amorphous oxide of In and Ga in the atomic ratio 1:5, O atom (bonded to 3 Ga; 3.14 Å from the defect) at interstitial H (charge -1; as a hydroxyl; nearest metals Ga at 2.4 Å, Ga at 2.7 Å, In at 2.7 Å, Ga at 2.8 Å and In at 3.2 Å)
functional: r²SCAN
remark: such values missed their lab check; a learned potential made the glass; it may ionize in a larger cell; metals trap two of the electrons, and in HSE06 such forms are almost never as stable as charge +1
C_Q(¹⁷O): 4.28 MHz
quadrupole asymmetry parameter η: 0.35

amorphous form of Ga2O3, Ga atom (bonded to 4 O at 1.82 to 1.89 Å) (the 4th highest in coupling of 4 such), defect-free, quenched sample 8
functional: r2SCAN with semicore states
remark: such values missed their lab check; a learned potential made the glass
C_Q(⁷¹Ga): -24.3 MHz

TiSi (space group Pnma), cleavage on the (100) plane, FeB-type structure, axes b < c < a
functional: r²SCAN
remark: this method missed its lab check; r2SCAN probably overstates the clean faces' magnetism; leaves out plastic flow and lattice trapping
ideally brittle (Griffith) mode I toughness, minimised over crack front orientation: 1.06 MPa m^0.5
maximum Griffith mode-I fracture toughness over crack-front directions: 1.09 MPa m^0.5

gaseous Mn(OH)(acac), name: (acetylacetonato)(hydroxo)manganese
functional: ωB97M-V//ωB97X-D3(BJ)
change in cation energy upon geometry optimization from the neutral structure: -1.03 eV

TaO(OH)2–OTaO(OH)2 + H3O⁺(aq) (Ta–O acid hydrolysis, Ta2O5 cluster model), 2 further explicit waters, etchant at 1 mol/L, hydrolysis
functional: ωB97M-V/C-PCM//B3LYP-D4
remark: this method missed its lab check; the change with temperature is unreliable; rough, as its top isn't a saddle; the metal has fewer neighbors than in many solids, so may react far more easily than its film; the metal may hold too few waters; ωB97M-V's barriers on metals are below measured ones; forms with a further bridge, which can be much lower, were left out
common logarithm of the transition-state theory (TST) rate per bond per second in 1 molar etchant at 80 °C: 0.3
common logarithm of the transition-state theory (TST) rate per bond per second in 1 molar etchant at 160 °C: 2.8

amorphous indium gallium zinc oxide with an atomic ratio of In:Ga:Zn = 4:1:1, Ga atom (neighbours O at 1.82, 1.85, 1.88 and 1.90 Å; nearest metal Zn at 2.90 Å; 2.59 Å from the defect) at interstitial H (charge +1; as a hydroxyl; nearest metals Ga at 2.6 Å, In at 2.6 Å, In at 2.8 Å, In at 3.0 Å and In at 3.3 Å)
functional: r2SCAN ΔSCF
remark: not checked against measurements; a learned potential made the glass; the structure isn't a minimum in HSE06; includes a lasting rearrangement of the glass; without the cell's charged background, about 0.2 eV higher per unit of positive charge
Ga 2p core-level binding energy shift relative to the Ga average in the defect-free film: 0.37 eV

SrHfO3 (perovskite, 8 f.u. cell, 1 Ge in place of Hf), stress-free, space group R-3
functional: r2SCAN+rVV10
remark: not checked against measurements; functionals give different space groups
Hf effective coordination number: 6
max. Hf displacement from ideal site: 0.00 angstrom
⟨Ge–X⟩ bond length: 1.936 angstrom
minimum Ge bond distance d_min: 1.936 angstrom
Ge effective coordination number: 6
max. Ge displacement from ideal site: 0.00 angstrom

amorphous InGaZnO4 with a surface OH density of 6.9 nm⁻², band of the antisymmetric C-H stretch of CH3 bonded to C (4 modes per cell) at the reacting site before the step O-H* + O-SiH2(NEt2)* → (O)2SiH2* + HNEt2 (earlier: SiH2(NEt2)2 binds at O-H and loses NEt2 as HNEt2), 1.2 nm² cell
functional: r2SCAN+rVV10
remark: such values missed their lab check in r2SCAN+rVV10; one small patch, and a learned potential made the glass
ν̃_harm of the band's lowest-wavenumber component: 3089 cm⁻¹
highest harmonic frequency in the band: 3111 cm⁻¹

N2O(ads) → N2(ads) + O(ads) on Ru(0001) at a CH2CHCH2 precoverage of 2.9 nm⁻², 1.02 nm² cell
functional: RPBE//rev-vdW-DF2
remark: not checked against measurements
reaction energy relative to isolated adsorbed species, without coadsorbate interactions: -2.91 eV

freestanding (111)-oriented HfO2 thin film 6 cation layers thick, cut from the ferroelectric orthorhombic Pca2_1 phase, polar axis c, 1×2 cell, with 2 × (OH⁻ added on the positive face and H⁺ added on the negative face), doped with 1 Si for Hf per 90 Å² cell, dopants in the outermost cation layer at the polarization's negative face
functional: PBEsol on r2SCAN+rVV10 geometries
remark: the same calculation in r2SCAN+rVV10 missed its lab check
segregation energy relative to the film center (negative = favorable): -1.180 eV per Si

reaction Cu(dmap)2* → Cu(CH3N(CH3)CH2C(CH3)O)(dmap)* + H* on Al-terminated θ-CuAl2(001) precovered with 5.5 C2H5 per nm², 1.83 nm² cell, dmap: 1-dimethylamino-2-propoxide
functional: rev-vdW-DF2
remark: this method missed its lab check on clean surfaces' barriers; the surface itself rearranges; the layer rearranges into a higher form than its reference, and a lower one may exist; the clean surface was searched harder than the layer
coverage-induced shift of the transition-state energy from its clean-surface value, both relative to the gas phase: 4.51 eV

Ru2Al3 (space group I4/mmm), Os diffusion via vacancies, on Ru's site, paired with a vacancy of Ru
functional: RPBE on r2SCAN geometries
remark: not checked against measurements
binding energy of the solute–vacancy pair (positive values mean binding): 0.02 eV

vapor-phase ligand metathesis of TiBr4 with Ga(CH3)3 giving Ti(CH3)Br3 and Ga(CH3)2Br
functional: ωB97X-D3(BJ)
entropy change of the reaction at 298 K and 1 bar: 18.7 J/(mol K)
ΣZPE(products) − ΣZPE(reactants): -0.4 kJ mol⁻¹

missing aluminum atom near the interface of Al0.25Ga0.75N coherently grown on GaN(0001), 4.2 Å into the Al0.25Ga0.75N from interface 1, the Ga face, (0001), of GaN against Al0.25Ga0.75N, at a site bonded to 4 N
functional: HSE
remark: one site in one model; the defect moves or rebonds away from this site; this method missed its lab check
+4/+3 trap level above the GaN valence band edge: 0.09 eV
depth of the (+4/+3) level below the GaN conduction band minimum: 3.12 eV
+4/+3 trap level above the Al0.25Ga0.75N valence band edge: 0.27 eV
depth of the (+4/+3) level below the Al0.25Ga0.75N conduction band minimum: 3.45 eV
+3/+2 trap level above the GaN valence band edge: 0.90 eV
depth of the (+3/+2) level below the GaN conduction band minimum: 2.31 eV

wurtzite gallium mononitride (space group P63mc), Cd at the Ga position complexed with Sc at the Ga position, charge 0, spin 1/2, about Cs symmetry, nucleus: Ga with 4 N at 1.94 to 1.95 Å, 4.37 Å from the atom with the most spin, mean of 2 alike
functional: DD-PBE0 on HSE06 geometries
remark: the isotropic part lacks core polarization
⁶⁹Ga isotropic hyperfine coupling: -11.4 MHz
axial hyperfine coupling constant b of ⁶⁹Ga (with A∥ = a + 2b): 0.81 MHz

hydroxyl-covered anatase TiO2(001) with a terminal OH density of 4.7 × 10¹⁴ cm⁻², surface O atom (bonded to H and 2 Ti; 1.2 Å below the adsorbate-free surface's top heavy atom) beside reacted NF3 (split into NO (with O from the slab, with no bond to the surface) and 3 × F (on Ti)), coverage 0.78 per nm²
functional: r2SCAN on r2SCAN+rVV10 geometries
remark: the real surface's full reconstruction is left out; other products may be lower
Bader charge on O in the ground state: -1.26 e
atoms-in-molecules (AIM) charge on O with the core vacancy present and its charge counted: -0.84 e

amorphous In-Zn oxide (In:Zn = 1:1), O atom (bonded to 2 In and 2 Zn; 3.21 Å from the defect) at interstitial H (charge +1; as a hydroxyl; nearest metals Zn at 2.5 Å, Zn at 2.5 Å, In at 2.6 Å, Zn at 2.9 Å and Zn at 2.9 Å)
functional: LAK on r2SCAN geometries
remark: such values missed their lab check; a learned potential made the glass
C_Q(¹⁷O): 2.34 MHz

SiHCl3* → SiHCl2* + Cl* on F-precovered, Si-terminated NbSi2(10-12) (11.7 F/nm²), 1.53 nm² cell
functional: rev-vdW-DF2
remark: this method missed its lab check on clean surfaces' barriers; the surface itself rearranges; the layer rearranges into a lower form than its reference; the layer has a lower arrangement that the search missed; the barrier may be too high, as the path starts above the reactants' lowest state; counts from the reactant's rearranged layer; the top may be too high, as its layer is in a higher form than the reactant's; may include a further rebuilding of the surface
activation energy (Ea) relative to the adsorbed reactant state: 1.56 eV

amorphous oxide of Ga and Zn in the atomic ratio 2:1, O atom (neighbours Ga at 1.81 Å (which has 4 O), Ga at 1.84 Å (5 O), Zn at 2.06 Å (4 O); 3.53 Å from the defect) at an O vacancy (charge 0; the missing O was bonded to 2 Ga and 1 Zn; nearest metals Ga at 1.4 Å, Ga at 1.6 Å, Zn at 2.4 Å, Ga at 3.1 Å and Ga at 3.3 Å), 1 eV broadening, energy scale calibrated to ZnO's measured peak
functional: r2SCAN with half a core hole
remark: not checked against measurements; a learned potential made the glass
σ_peak (O K-edge absorption, 1st of 3 peaks): 1.06 Mb
σ_peak (O K-edge, 2nd of 3 peaks): 0.86 Mb
O K-edge NEXAFS cross section at the 3rd of 3 maxima: 0.68 Mb

gaseous Co(OMe)2, name: dimethoxocobalt
functional: binary-encounter-Bethe (BEB) theory on Hartree-Fock orbitals with an ωB97M-V threshold
remark: not checked against measurements
total EI cross section (10 eV): 0.0270 Å²
total EI cross section (12 eV): 0.238 Å²

quartz (silicon(IV) oxide) (space group P3221), B at the Si position complexed with the Cu interstitial, net spin 1 μB at charge +1 and 0 μB at charge 0
functional: r²SCAN
remark: such values missed their lab check
emission bandwidth at 0 K for electron capture by a center of charge +1: 0.57 eV
free-to-bound emission linewidth at 0 K (hole capture in charge state 0): 0.53 eV

2H-WSe2 (P63/mmc) with F on 1% of the Se sites (3.2×10²⁰ cm⁻³), bulk layered crystal, periodic array of neutral dopants, at the undoped r2SCAN+rVV10 lattice, site symmetry m, no spin-orbit coupling
functional: LAK on r2SCAN+rVV10 geometries
remark: not checked against measurements; another form is close in energy, and other methods may prefer it
proportion of the CBM wavefunction residing on F: 0.6 %
CBM exchange splitting ΔEex (minority − majority): -0.005 eV

the first transition state in the aqueous cleavage of the Ge-Ge bond of GeH(GeH3)2-GeH3 (a cluster model of germanium) by HF with H3O⁺, 3 further explicit waters, etchant at 1 mol/L, its parts already together, dissociative path; at this point: Ge-Ge breaks and 2 H transfers
functional: ωB97M-V/SMD//B3LYP-D4
Wiberg index of the scissile Ge–Ge bond to the leaving group: 0.49
intrinsic atomic orbital (IAO) charge on the Ge center: 0.17 e
IAO partial charge of the leaving germanium atom: 0.45 e

clean Ta(110), ordered monolayer of the carboxylic acid C13H10O2 (R-COOH → RCOO* + ½ H2, R = biphenyl-4-yl), 4.35 molecules per nm², 2 per cell
functional: r2SCAN+rVV10 on rev-vdW-DF2 geometries
remark: not checked against measurements
surface work function prior to functionalisation: 5.00 eV